We ran PBEsol on FePt [R-3m] (spins ferromagnetic) and found that its DOS within ~0.4 eV of E_F is 0.918 states/eV per atom, its spin polarisation of the electronic states near the Fermi level is -49.63 % and its largest on-site spin moment is 2.842 μB. When FePt (chemically ordered) is measured, the ordered moment is 2.8 μB (for Fe, neutron diffraction).